Calculated properties

Formula & Space group & System & lab value & Functional & Remark & Result \\
\hline
monoclinic ZnCdAl$_4$O$_8$ & C2/m & - & - & r2SCAN+D3(BJ) & doubtful & orientationally averaged effective hole mass (harmonic average) 1.679 m_e \\
tetragonal KLiO & P4/nmm & - & - & PBEsol & doubtful & orientationally averaged effective hole mass (harmonic average) 1.981 m_e \\
monoclinic Li$_5$HBr$_3$F & Cm & - & - & r2SCAN & doubtful & orientationally averaged effective hole mass (harmonic average) 0.896 m_e \\
monoclinic Ca$_4$Si$_2$SeS$_7$ & Pm & - & - & r2SCAN & - & orientationally averaged effective hole mass (harmonic average) 1.045 m_e; largest normal-mode wavenumber at the simulation cell's Brillouin-zone center 544.6 cm⁻¹; excess enthalpy over a mechanical mixture of Ama2 Ca$_2$SiS$_4$ and Ama2 Ca$_2$SiSe$_4$ 12.98 meV/atom \\
rhombohedral NaAlSnPbO$_6$ & R3 & - & - & PBEsol & doubtful & orientationally averaged effective hole mass (harmonic average) 3.075 m_e \\
RbKMgO2 & I4mm & - & - & r2SCAN & doubtful & orientationally averaged effective hole mass (harmonic average) 2.020 m_e \\
trigonal SrZn$_2$P$_2$ & P$\bar{3}$m1 & - & - & LDA & - & orientationally averaged effective hole mass (harmonic average) 0.209 m_e \\
orthorhombic Mg$_2$CdZnTeSe$_3$ & Pmm2 & - & - & PBEsol+U & doubtful & orientationally averaged effective hole mass (harmonic average) 0.339 m_e \\
rhombohedral In$_2$PbBr$_6$ & R3 & - & - & LDA & - & orientationally averaged effective hole mass (harmonic average) 0.931 m_e; isotropic shear modulus μ (Hill approximation) 5.27 GPa; Young's modulus (Voigt–Reuss–Hill average) 13.60 GPa; elastic stiffness c11 19.68 GPa; elastic stiffness c12 6.14 GPa \\
rhombohedral SrAl$_2$SnO$_6$ & R$\bar{3}$ & - & - & r2SCAN & - & orientationally averaged effective hole mass (harmonic average) 1.932 m_e; largest normal-mode wavenumber at the simulation cell's Brillouin-zone center 649.5 cm⁻¹ \\
rhombohedral In$_3$PO$_7$ & R3m & - & - & AM05 & doubtful & orientationally averaged effective hole mass (harmonic average) 3.039 m_e \\
tetragonal Cu$_2$ZnHfS$_4$ & I$\bar{4}$2m & - & - & PBEsol & doubtful & orientationally averaged effective hole mass (harmonic average) 1.676 m_e \\
rhombohedral ScAuO$_2$ & R$\bar{3}$m & - & - & mTASK & - & orientationally averaged effective hole mass (harmonic average) 0.430 m_e \\
monoclinic Ba$_3$SrAg$_4$Se$_6$ & Cm & - & - & r2SCAN+D3(BJ)-ATM & - & orientationally averaged effective hole mass (harmonic average) 0.503 m_e \\
half-Heusler LiCaP & - & - & - & r2SCAN+D3(BJ) & doubtful & orientationally averaged effective hole mass (harmonic average) 2.229 m_e \\
rock-salt sodium bromide & - & +2% uniaxial strain along [110] & - & r2SCAN & - & orientationally averaged effective hole mass (harmonic average) 1.090 m_e; strain-induced change in total energy 0.918 meV/atom; axial stress under uniaxial loading (tensile positive) 0.629 GPa \\
tetragonal Ca$_4$PbO$_5$ & I4/m & - & - & r2SCAN & doubtful & orientationally averaged effective hole mass (harmonic average) 0.488 m_e \\
trigonal MgAg$_2$Te$_2$ & P$\bar{3}$m1 & - & - & LDA & - & orientationally averaged effective hole mass (harmonic average) 0.440 m_e; isotropic shear modulus μ (Hill approximation) 23.57 GPa; Young's modulus (Voigt–Reuss–Hill average) 62.85 GPa; elastic stiffness c11 87.76 GPa; elastic stiffness c12 54.39 GPa \\
tetragonal SnGe$_2$SiS$_8$ & P$\bar{4}$ & - & - & TASK & doubtful & orientationally averaged effective hole mass (harmonic average) 1.614 m_e \\
TiSi2C3 & P3m1 & - & - & GLLB-SC & - & orientationally averaged effective hole mass (harmonic average) 0.708 m_e \\
tetragonal CuAgSO$_4$ & I$\bar{4}$ & - & - & PBEsol & doubtful: the gap is so narrow that the bands may be inverted & orientationally averaged effective hole mass (harmonic average) 1.989 m_e \\
tetragonal PrSeF & P4/nmm & - & - & mBEEF & doubtful: the gap is so narrow that the bands may be inverted & orientationally averaged effective hole mass (harmonic average) 3.264 m_e \\
rhombohedral NaAg$_2$BiBr$_6$ & R3 & - & - & PBEsol & doubtful & orientationally averaged effective hole mass (harmonic average) 0.979 m_e \\
tetragonal Al$_4$P$_2$AsSb & P$\bar{4}$m2 & - & - & MGGAC & - & orientationally averaged effective hole mass (harmonic average) 0.421 m_e \\
Al4PAs2Sb & R3m & - & - & LDA & - & orientationally averaged effective hole mass (harmonic average) 0.265 m_e \\
tetragonal Li$_2$CdSnTe$_4$ & I$\bar{4}$ & - & - & r2SCAN & - & orientationally averaged effective hole mass (harmonic average) 0.403 m_e; largest normal-mode wavenumber at the simulation cell's Brillouin-zone center 314.9 cm⁻¹ \\
monoclinic SrScCuTe$_3$ & P2$_1$/m & - & - & r2SCAN & - & orientationally averaged effective hole mass (harmonic average) 0.469 m_e \\
LaScGeO5 & C2/c & - & - & r2SCAN & - & orientationally averaged effective hole mass (harmonic average) 1.125 m_e \\
trigonal Pb$_2$SnSTe$_2$ & P$\bar{3}$m1 & - & - & PBEsol & - & orientationally averaged effective hole mass (harmonic average) 0.095 m_e \\
rhombohedral AlSiTe & R$\bar{3}$m & - & - & optB88-vdW & - & orientationally averaged effective hole mass (harmonic average) 0.313 m_e \\
CdGeO3 & R-3c & - & CdGeO3 (phase not stated): longitudinal speed of sound 4.78 km/s (polycrystal, complex structure, not garnet, bulk density 5.71 g/cm3) & PBEsol & - & orientationally averaged effective hole mass (harmonic average) 1.909 m_e; isotropic shear modulus μ (Hill approximation) 93.54 GPa; Young's modulus (Voigt–Reuss–Hill average) 242.5 GPa; largest normal-mode wavenumber at the simulation cell's Brillouin-zone center 721.0 cm⁻¹; Hill-averaged Poisson ratio 0.296; polycrystalline longitudinal sound velocity 6.591 km/s \\
Cs2Ac2SeS3 & Pm & - & - & r2SCAN & doubtful & orientationally averaged effective hole mass (harmonic average) 0.834 m_e \\